First-principles data

When a wurtzite ZnO(0001) capacitor with shorted RhAl(110) electrodes (8 cation planes thick, CsCl-type RhAl strained to fit the film, abrupt single-domain model) is calculated with PBEsol with a finer k-mesh on r²SCAN+rVV10 geometries (remark: the same calculation in r2SCAN+rVV10 missed its lab check; the electrode is strained by up to 6.0%; carriers spilled into the film in r2SCAN+rVV10, so barriers and fields reflect a pinned band edge, not the interface; includes any change in the interface's bonding), the change in the electron barrier on polarization switching (pointing away from the electrode minus toward it) is -1.00 eV.
When (0001)-oriented wurtzite Al$_{0.67}$Sc$_{0.33}$N between short-circuited titanium-terminated TiN(111) electrodes (8 cation planes thick, ordered alloy with zigzag chains of the rarer cation, rock-salt TiN strained to fit the film, abrupt single-domain model, with Hf in place of all the outermost cations at its top interface, at the top electrode) is calculated with PBEsol on r²SCAN+rVV10 geometries (remark: the same calculation in r2SCAN+rVV10 missed its lab check; the electrode is strained by up to 5.6%; includes any change in the interface's bonding), the change in the electron barrier on polarization switching (pointing away from the electrode minus toward it) is -0.13 eV.
We ran PBEsol with a finer k-mesh on r²SCAN+rVV10 geometries on a shorted FeCAP made of (001)-oriented Pca21 Hf$_{0.5}$Zr$_{0.5}$O$_{2}$ and Cu(111) electrodes (8 cation planes thick, ordered alloy, fcc Cu strained to fit the film, abrupt single-domain model, polarization counted from cubic fluorite) (remark: the same calculation in r2SCAN+rVV10 missed its lab check; includes any change in the interface's bonding) and found that its change in the electron barrier on polarization switching (pointing away from the electrode minus toward it) is -0.82 eV.
When a RuAl(110)/Pca2_1-Hf$_{0.5}$Zr$_{0.5}$O$_{2}$(001)/RuAl(110) heterostructure under short-circuit boundary conditions (8 cation planes thick, ordered alloy, CsCl-type RuAl strained to fit the film, abrupt single-domain model, polarization counted from cubic fluorite, with 1/2 O removed for each outermost cation at its top interface, at the top electrode) is calculated with RPBE on r²SCAN+rVV10 geometries (remark: the same calculation in r2SCAN+rVV10 missed its lab check; includes any change in the interface's bonding), the change in the electron barrier on polarization switching (pointing away from the electrode minus toward it) is -0.22 eV.
When a shorted capacitor of polar (Pca21) Hf0.5Zr0.5O2 (001) between Zr-ended ZrB2(0001) electrodes (8 cation planes thick, ordered alloy, AlB2-type ZrB2 strained to fit the film, abrupt single-domain model, polarization counted from cubic fluorite) is calculated with PBEsol with a finer k-mesh on r²SCAN+rVV10 geometries (remark: the same calculation in r2SCAN+rVV10 missed its lab check; includes any change in the interface's bonding), the change in the electron barrier on polarization switching (pointing away from the electrode minus toward it) is 0.63 eV.
We ran r²SCAN+rVV10 on (0001)-oriented wurtzite Zn$_{0.67}$Mg$_{0.33}$O between short-circuited hafnium-terminated HfN(111) electrodes (8 cation planes thick, ordered alloy with zigzag chains of the rarer cation, rock-salt HfN strained to fit the film, single domain) (remark: this method missed its lab check; an interface reacted; carriers spilled into the film in r2SCAN+rVV10, so barriers and fields reflect a pinned band edge, not the interface; includes any change in the interface's bonding) and found that its change in the electron barrier on polarization switching (pointing away from the electrode minus toward it) is 0.88 eV and its effective screening length is 0.050 Å.
We ran TASK on r²SCAN+rVV10 geometries on a slab of Pca2_1 Hf$_{0.5}$Zr$_{0.5}$O$_{2}$(111) in contact on both sides with the (111) surface of short-circuited platinum electrodes (6 cation planes thick, ordered alloy, fcc Pt strained to fit the film, abrupt single-domain model, polarization counted from cubic fluorite, with 1 O added for each outermost cation at its top interface, at the bottom electrode) (remark: the same calculation in r2SCAN+rVV10 missed its lab check; an electrode reconstructed; includes any change in the interface's bonding) and found that its change in the electron barrier on polarization switching (pointing away from the electrode minus toward it) is 0.25 eV.
We ran RPBE on r²SCAN+rVV10 geometries on a (001)-oriented ferroelectric PbZr$_{0.5}$Ti$_{0.5}$O$_{3}$ film (P4mm) sandwiched between short-circuited nickel-terminated NiAl(001) electrodes (17 cation planes thick, ending in (Zr,Ti)O2, ordered alloy, CsCl-type NiAl strained to fit the film, abrupt single-domain model) (remark: the same calculation in r2SCAN+rVV10 missed its lab check; carriers spilled into the film in r2SCAN+rVV10, so barriers and fields reflect a pinned band edge, not the interface; includes any change in the interface's bonding) and found that its change in the electron barrier on polarization switching (pointing away from the electrode minus toward it) is 1.27 eV.
When an MFM capacitor at 0 V (ferroelectric: Pca21 Hf$_{0.5}$Zr$_{0.5}$O$_{2}$ (001), both electrodes: Si-terminated CoSi$_{2}$ (001)) (8 cation planes thick, ordered alloy, fluorite-type CoSi2 strained to fit the film, abrupt single-domain model, polarization counted from cubic fluorite, with 1/2 O removed and 1/2 N added for each outermost cation at its top interface, at the bottom electrode) is calculated with TASK on r²SCAN+rVV10 geometries (remark: the same calculation in r2SCAN+rVV10 missed its lab check; the electrode is strained by up to 5.1%; includes any change in the interface's bonding), the change in the electron barrier on polarization switching (pointing away from the electrode minus toward it) is 0.04 eV.
We ran RPBE on r²SCAN+rVV10 geometries on a shorted FeCAP made of (111)-oriented Pca21 Hf$_{0.5}$Zr$_{0.5}$O$_{2}$ and Ru(0001) electrodes (6 cation planes thick, ordered alloy, hcp Ru strained to fit the film, abrupt single-domain model, polarization counted from cubic fluorite, with Ta in place of the metal of the electrode's first plane at its top interface, at the bottom electrode) (remark: the same calculation in r2SCAN+rVV10 missed its lab check; an electrode reconstructed; includes any change in the interface's bonding) and found that its change in the electron barrier on polarization switching (pointing away from the electrode minus toward it) is -0.25 eV.
We ran PBEsol on r²SCAN+rVV10 geometries on an orthorhombic (Pca2_1) Hf$_{0.5}$Zr$_{0.5}$O$_{2}$(001) ferroelectric capacitor with Ta-terminated TaN(111) electrodes at zero bias (8 cation planes thick, ordered alloy, rock-salt TaN strained to fit the film, abrupt single-domain model, polarization counted from cubic fluorite, with 1/2 F added for each outermost cation at its top interface, at the bottom electrode) (remark: the same calculation in r2SCAN+rVV10 missed its lab check; an electrode reconstructed; includes any change in the interface's bonding) and found that its change in the electron barrier on polarization switching (pointing away from the electrode minus toward it) is -0.72 eV.
When an orthorhombic (Pca2_1) Hf$_{0.5}$Zr$_{0.5}$O$_{2}$(001) ferroelectric capacitor with Ti-terminated TiN(111) electrodes at zero bias (8 cation planes thick, ordered alloy, rock-salt TiN strained to fit the film, abrupt single-domain model, polarization counted from cubic fluorite, with 1/2 O removed for each outermost cation at its top interface, at the bottom electrode) is calculated with spin-polarized r²SCAN+rVV10 on geometries relaxed without spin (remark: the same calculation in r2SCAN+rVV10 missed its lab check; includes any change in the interface's bonding), the change in the electron barrier on polarization switching (pointing away from the electrode minus toward it) is 0.53 eV.